DFT results

| compound | case | method | interatomic distance d_Si–N from the defect Si, averaged over 4 adjacent N atoms [Å] |
|---|---|---|---|
| w-aluminium nitride | Si atom occupying an Al lattice site (Si_Al), +1 charge state, C_3v configuration | RPBE at r²SCAN's lattice | 1.781 |